Computed values

When the cubic NaCl(100)/tetragonal Sm2O2Te(103) interface, lattice match 2 is calculated with r2SCAN+rVV10, the interface separation energy is 0.574 J/m2, the shortest nearest-neighbour distance across the interface is 2.28 Å and the interface dipole potential is -0.783 eV.

When the rhombohedral Ti5Al2C3(0001)/cubic PbS(111) interface is calculated with r2SCAN+rVV10 (remark: this method failed a lab check: work of separation), the interface separation energy is 3.47 J/m2.

When the cubic Li2O(111)/rhombohedral Cs2O(0001) interface is calculated with r2SCAN+rVV10, the interface separation energy is 0.184 J/m2, the shortest nearest-neighbour distance across the interface is 2.92 Å and the interface dipole potential is -0.0861 eV.

We ran r2SCAN+rVV10 on Fm-3m Cu(100) on P4mm BaTiO3(100) (remark: this method failed a lab check: work of separation) and found that its interface separation energy is 1.40 J/m2.

When the tetragonal MnGa(001)/TiO2(112) [I4_1/amd] interface is calculated with r2SCAN+rVV10 (remark: this method failed a lab check: work of separation), the interface separation energy is 1.87 J/m2.

We ran r2SCAN+rVV10 on the interface between V(110) and Zr-terminated orthorhombic perovskite-type CaZrO3(010) (remark: this method failed a lab check: a work of adhesion's change between two substrates) and found that its work of interfacial separation per unit area is 2.28 J/m2, its work of adhesion (capped at twice the metal surface energy) is 2.28 J/m2 and its θc is 103 °.

When I41md TaAs(103) on R-3c InF3(10-14) is calculated with r2SCAN+rVV10 (remark: this method failed a lab check: work of separation), the interface separation energy is 1.05 J/m2.

When Pbcn Rh2O3(100) on R-3c Ga2O3(01-12) is calculated with r2SCAN+rVV10, the interface separation energy is 3.58 J/m2, the shortest nearest-neighbour distance across the interface is 1.95 Å and the interface dipole potential is -0.380 eV.

When the hexagonal LaCu2(10-11)/cubic FeSi(100) interface is calculated with r2SCAN+rVV10 (remark: this method failed a lab check: work of separation), the interface separation energy is 3.01 J/m2.

We ran r2SCAN+rVV10 on the cubic BaS(100)/cubic YPtSb(110) interface and found that its interface separation energy is 0.894 J/m2, its shortest nearest-neighbour distance across the interface is 2.79 Å and its interface dipole potential is -1.05 eV.

When the rhombohedral Ti8C5(0001)/trigonal MgO2H2(0001) interface is calculated with r2SCAN+rVV10 (remark: this method failed a lab check: work of separation), the interface separation energy is 2.66 J/m2.

We ran r2SCAN+rVV10 on the orthorhombic ZnCl2(110)/orthorhombic PbBr2(101) interface and found that its interface separation energy is 0.348 J/m2, its shortest nearest-neighbour distance across the interface is 2.39 Å and its interface dipole potential is 0.820 eV.

When the hexagonal AlN(11-20)/tetragonal Ga2AsP(100) [zincblende (110)] interface is calculated with r2SCAN+rVV10, the interface separation energy is 1.16 J/m2, the shortest nearest-neighbour distance across the interface is 1.85 Å and the interface dipole potential is -0.620 eV.

When Pm-3m SrMg(110) on R-3c Al2O3(0001) is calculated with r2SCAN+rVV10 (remark: this method failed a lab check: work of separation), the interface separation energy is 1.78 J/m2.

We ran r2SCAN+rVV10 on the trigonal SnS2(0001)/monoclinic SrSiO3(10-1) interface and found that its interface separation energy is 0.263 J/m2, its shortest nearest-neighbour distance across the interface is 2.75 Å and its interface dipole potential is 0.139 eV.

When the cubic NaCl(100)/tetragonal LaCuOS(102) interface is calculated with r2SCAN+rVV10, the interface separation energy is 0.661 J/m2, the shortest nearest-neighbour distance across the interface is 2.27 Å and the interface dipole potential is -0.375 eV.

We ran r2SCAN+rVV10 on the cubic CaO(100)/cubic SrSe(100) interface and found that its interface separation energy is 0.453 J/m2, its shortest nearest-neighbour distance across the interface is 2.62 Å and its interface dipole potential is -0.613 eV.

When P-3m1 Ta2C(10-10) on P63/mmc V2AlC(10-10) is calculated with r2SCAN+rVV10, the interface separation energy is 3.66 J/m2, the shortest nearest-neighbour distance across the interface is 1.93 Å and the Φ(Ta2C) − Φ(V2AlC) is 0.952 eV.

We ran r2SCAN+rVV10 on Pca21 HfO2(110) on F-43m ZnSe(110) and found that its interface separation energy is 0.797 J/m2, its shortest nearest-neighbour distance across the interface is 1.92 Å and its interface dipole potential is -0.837 eV.

When the tetragonal ZrO2(101)/monoclinic V2O5(001) interface is calculated with r2SCAN+rVV10, the interface separation energy is 0.510 J/m2, the shortest nearest-neighbour distance across the interface is 2.32 Å and the interface dipole potential is 0.0733 eV.

We ran r2SCAN+rVV10 on the cubic Cu(100)/hexagonal NbN(10-10) interface and found that its interface separation energy is 2.39 J/m2, its shortest nearest-neighbour distance across the interface is 1.98 Å and its Φ(Cu) − Φ(NbN) is -1.01 eV.

We ran r2SCAN+rVV10 on the tetragonal CsAgO(101)/hexagonal WSe2(0001) interface and found that its interface separation energy is 0.177 J/m2, its shortest nearest-neighbour distance across the interface is 3.48 Å and its interface dipole potential is -1.23 eV.

We ran r2SCAN+rVV10 on the cubic LiI(110)/tetragonal CuInTe2(110) interface, lattice match 2 and found that its interface separation energy is 0.517 J/m2, its shortest nearest-neighbour distance across the interface is 2.78 Å and its interface dipole potential is -0.170 eV.

When the trigonal MgCl2(0001)/tetragonal MgH2(110) interface is calculated with r2SCAN+rVV10, the interface separation energy is 0.158 J/m2, the shortest nearest-neighbour distance across the interface is 2.92 Å and the interface dipole potential is -0.241 eV.